First-principles data

## MgO
CAM-B3LYP results
calculated minimum direct energy gap: 9.975 eV
measured: band gap 7.7 eV (approximate)

## Mg2Ga3AlO8 (R3m), -1.5% biaxial strain in the (0001) plane
DD-r²SCANH results
calculated minimum direct energy gap: 6.777 eV

## AlAsS3Se (P1)
DD-RSH-CAM results
calculated minimum direct energy gap: 3.135 eV

## Be2SnGeAs4 (I-4, tetragonal), biaxially strained by -1% in the (001) plane
PBEsol results
calculated minimum direct energy gap: 0.823 eV

## Ba2TlIO6 (R-3)
GW (G0W0@PBE) results
calculated minimum direct energy gap: 4.143 eV

## CdZn3S2Te2 (R3m, rhombohedral)
B1WC results
calculated minimum direct energy gap: 0.654 eV

## ZrHf2SSe5 (P3m1), -1.5% uniaxial strain along [11-20], other dimensions held
AK13 results
calculated minimum direct energy gap: 1.220 eV

## Ga2B4As3Sb3 (P3m1)
LDA+SOC results
remark: doubtful: the gap is so narrow that the bands may be crossed or inverted
calculated minimum direct energy gap: 0.071 eV

## AgCuHfSe3 (Cmcm, orthorhombic)
PBEsol results
calculated minimum direct energy gap: 0.193 eV

## vacancy-ordered double perovskite Cs2HfBr6 (Fm-3m)
HSE06 results
calculated minimum direct energy gap: 4.515 eV

## Ge5SiN8 (F-43m), -0.75% biaxial strain in the (111) plane
r²SCAN results
calculated minimum direct energy gap: 2.523 eV

## BaMgTe2 (R3m, rhombohedral)
LDA results
calculated minimum direct energy gap: 1.419 eV